DFT results

Pb incorporated on the Sr sublattice (Pb(Sr)) (site 2 of 2) in Sr2GeS4 in P2_1/m (site fraction 1/8) was studied in SCAN0, where its calculated largest energy gap near the Fermi level equals 3.964 eV and its calculated HOMO-LUMO energy gap ΔE_HL equals 3.964 eV. Within MS0, a neutral Al-site vacancy (V(Al)) (site 3 of 4) in Al4GaN5 in Cm (50 atoms/cell) is found to have a calculated largest energy gap near the Fermi level of 2.219 eV and a calculated HOMO-LUMO energy gap ΔE_HL of 1.016 eV.